First-principles data

Q: What does r²SCAN+rVV10 with HSE06 band edges give for cubic zinc sulfide (100) with a C49 zirconium disilicide (010) overlayer, coincidence cell 2 (remark: this method failed a lab check: a barrier's change between two metals on one substrate)?
A: The barrier height ΦBn is 1.18 eV and the barrier height ΦBp is 2.23 eV.

Q: What does r²SCAN+rVV10 with HSE06 band edges give for monolayer MoSe2 on TaN(100) (remark: this method failed a lab check: a barrier's change between two contacts, against spectra)?
A: The barrier height ΦBn is 0.498 eV and the barrier height ΦBp is 1.31 eV.

Task: estimate the r²SCAN+rVV10 with HSE06 band edges result for rock-salt lithium fluoride (100) with a L21 Co2FeAl(100) overlayer (remark: this method failed a lab check: a barrier's change between two metals on one substrate).
Answer: barrier height ΦBn 4.89 eV and barrier height ΦBp 6.95 eV

Q: What does r²SCAN with HSE06 band edges give for ZrSi2 on Cd2SeTe(001) (remark: this method failed a lab check: a barrier's change between two contacts on one III–V crystal; this method failed a lab check: a barrier's change between two nitrides or other such compounds on Si or Ge)?
A: The barrier height ΦBn is 0.132 eV and the barrier height ΦBp is 0.965 eV.

Task: estimate the r²SCAN+rVV10 with HSE06 band edges result for the interface between cobalt(0001) and rutile-structured germanium dioxide (110).
Answer: barrier height ΦBn 0.660 eV

Task: estimate the r²SCAN with HSE06 band edges result for osmium deposited on InGaAs2(001) (remark: this method failed a lab check: a barrier's change between two contacts on one III–V crystal; this method failed a lab check: a barrier's change between two nitrides or other such compounds on Si or Ge).
Answer: barrier height ΦBn 0.106 eV and barrier height ΦBp 0.413 eV

Q: What does r²SCAN+rVV10 with HSE06 band edges give for the interface between iridium(001) and lanthanum oxyorthosilicate (100)?
A: The barrier height ΦBn is 3.37 eV.

Task: estimate the r²SCAN with HSE06 band edges result for Ti3SiC2 on CdSe(0001) (remark: this method failed a lab check: a barrier's change between two contacts on one III–V crystal; this method failed a lab check: a barrier's change between two nitrides or other such compounds on Si or Ge).
Answer: barrier height ΦBn -0.287 eV and barrier height ΦBp 1.70 eV

Task: estimate the r²SCAN+rVV10 with HSE06 band edges result for Fm-3m Al(111) on P63/m Si3N4(0001) (remark: this method failed a lab check: a barrier's change between two metals on one substrate).
Answer: barrier height ΦBn 3.79 eV and barrier height ΦBp 2.00 eV

Task: estimate the r²SCAN+rVV10 with HSE06 band edges result for hexagonal molybdenum diselenide (0001) with a hexagonal titanium(0001) overlayer (remark: this method failed a lab check: a barrier's change between two metals on one substrate).
Answer: barrier height ΦBn 0.699 eV and barrier height ΦBp 0.703 eV

Task: estimate the r²SCAN+rVV10 with HSE06 band edges result for the interface between iridium(001) and tantalum pentoxide (100).
Answer: barrier height ΦBn 1.62 eV

Task: estimate the r²SCAN+rVV10 with HSE06 band edges result for orthorhombic lead bromide (001) with an orthorhombic BiTi8O7(010) overlayer (remark: this method failed a lab check: a barrier's change between two metals on one substrate).
Answer: barrier height ΦBn 0.0901 eV and barrier height ΦBp 3.42 eV

Q: What does r²SCAN+rVV10 with HSE06 band edges give for rhombohedral NaTmS2(0001) with a rhombohedral PtTe(0001) overlayer (remark: this method failed a lab check: a barrier's change between two metals on one substrate; 4f levels left out)?
A: The barrier height ΦBn is 2.81 eV and the barrier height ΦBp is 0.359 eV.

Task: estimate the r²SCAN+rVV10 with HSE06 band edges result for ML tungsten diselenide on a molybdenum disilicide (110) electrode (remark: this method failed a lab check: a barrier's change between two contacts, against spectra).
Answer: barrier height ΦBn 0.568 eV and barrier height ΦBp 1.18 eV

Q: What does r²SCAN+rVV10 with HSE06 band edges give for trigonal tellurium(10-10) with a fcc platinum(111) overlayer (remark: this method failed a lab check: a barrier's change between two metals on one substrate)?
A: The barrier height ΦBn is 0.341 eV and the barrier height ΦBp is 0.0704 eV.

Q: What does r²SCAN+rVV10 with HSE06 band edges give for Nb(110) on ThO2(111) (fluorite structure)?
A: The barrier height ΦBn is 1.64 eV.